## Ni1 Si2 Zr1 (Cmcm), (001) surface, d_slab = 7.6 Å
r2SCAN results
surface energy: 1.59 J/m²

## rock-salt ScN
LDA results
calculated gap between filled and empty levels: 0.174 eV

## B1 S4 Sr1 Y1 (P21/m)
PBE0 results
calculated widest gap near the Fermi level: 3.345 eV
calculated gap between filled and empty levels: 3.345 eV

## SnHf2MoS8 (C2/m), neutral Sn-on-Hf antisite, 24-atom cell
LAK results
density of states within about 0.4 eV of the Fermi level: 0.351 states/eV per atom

## Ag1 Au7 Sb2 Sn2 (C2/m), Al_Sn center, site fraction 1/8
r2SCAN results
substitution energy: -0.36 eV

## Ag1 Au3 O4 (P-1)
MACE-MPA-0 (machine-learned potential) results
shear modulus (Hill average): 19.99 GPa
Young's modulus (Hill average): 53.66 GPa
highest zone-centre vibration of the computed cell: 551.4 cm⁻¹
energy of mixing from AuO and AgO in the C2/c structure: -17.00 meV/atom
Poisson's ratio (Hill average): 0.342
longitudinal speed of sound in a polycrystal: 2.946 km/s

## Cu2CdGeSeTe3 (Cm), (010) surface, 4.3 Å film
N12 results
remark: doubtful: it includes the strain energy of another functional's geometry
surface energy: 0.24 J/m²

## Ti6Ru5Ir (Immm), (001) surface, 19.4 Å film
optB88-vdW results
calculated band gap: 0.00 eV